First-principles data

AM05 predicts that the (110) face of cubic Li2AuGa in F-43m, no. 216 (8.7 Å film) (remark: doubtful: it includes the strain energy of another functional's geometry) has an E_surf of 0.99 J/m².
PBEsol predicts that the (100) face of tetragonal AgNiIn in I4mm, no. 107 (9.4 Å film) has an avg. NN distance rNN of 2.552 angstrom, a slab thickness d between the centres of the outermost atoms of 7.823 angstrom and a shortest interatomic distance d_min of 2.404 angstrom.